1. GaKH$_{4}$ [Pnma], vacant H site, Wyckoff position 8d at (0.08, 0.02, 0.82): r²SCAN with HSE06 band edges (remark: further charges may be stable) number of unpaired electrons in the +1 charge state 0.00, number of unpaired electrons in the 0 charge state 1, number of unpaired electrons in the -1 charge state 0.00
2. GaI$_{3}$O$_{9}$ [P6$_{3}$], O self-interstitial: r²SCAN with HSE06 band edges number of unpaired electrons in the +2 charge state 2, number of unpaired electrons in the +1 charge state 1, number of unpaired electrons in the 0 charge state 0.00, number of unpaired electrons in the -2 charge state 0.00
3. Sr3AlP3 [Cmce], Sr vacancy, site 8f at 0 0.17 0.15: r²SCAN+rVV10 with HSE06 band edges number of unpaired electrons in the -1 charge state 1, number of unpaired electrons in the -2 charge state 0.00
4. BaS$_{2}$ [C2/c], vacant Ba site: r²SCAN+rVV10 with HSE06 band edges (remark: further charges may be stable) number of unpaired electrons in the +2 charge state 0.00, number of unpaired electrons in the 0 charge state 2, number of unpaired electrons in the -1 charge state 1, number of unpaired electrons in the -2 charge state 0.00
5. MoO3 [P63/m], O vacancy, site 6h at 0.01 0.28 0.25: r²SCAN with HSE06 band edges (remark: further charges may be stable) number of unpaired electrons in the +2 charge state 0.00, number of unpaired electrons in the +1 charge state 1, number of unpaired electrons in the 0 charge state 0.00
6. ordered Hf$_{0.25}$Ti$_{0.75}$O$_{2}$ [P-1], substitutional F on the O site, 2i position, fractional coordinates 0.42, 0.63, 0.65: r²SCAN with HSE06 band edges (remark: further charges may be stable) number of unpaired electrons in the +1 charge state 0.00, number of unpaired electrons in the 0 charge state 1
7. Ca4GeN4 [P21/c], N on Ge's site: r²SCAN with HSE06 band edges number of unpaired electrons in the +1 charge state 0.00, number of unpaired electrons in the -1 charge state 0.00, number of unpaired electrons in the -2 charge state 1
8. Ta$_{2}$Sr$_{4}$O$_{9}$ [P6$_{3}$/m], substitutional F on the O site, 12i position, fractional coordinates 0.08, 0.35, 0.6: r²SCAN with HSE06 band edges number of unpaired electrons in the +1 charge state 0.00, number of unpaired electrons in the 0 charge state 1, number of unpaired electrons in the -1 charge state 0.00